Calculated properties

| compound | symmetry | case | theory | remark | result |
|---|---|---|---|---|---|
| CrAl4 | I4/m | (100) surface, 9.7 Å film | r2SCAN+SOC | doubtful | E_vac − E_F 4.42 eV |
| Ba₂SrO₃ | Fddd | nitrogen substituting for oxygen (site 1 of 2), 1/12 substitution | PBEsol | doubtful: differences from other cells or methods may come from unequal k-meshes, smearings or other settings | largest on-site spin moment 0.775 Bohr magnetons |
| TiV₂C₂ | Immm | - | PBEsol | - | lowest Γ-point phonon frequency excluding acoustic modes (imaginary reported as negative) 223.5 cm^-1 |
| MgGa₃ | I4/mmm | - | optB88-vdW | - | electronic density of states near the Fermi level (within about 0.4 eV) 0.344 states/eV per atom |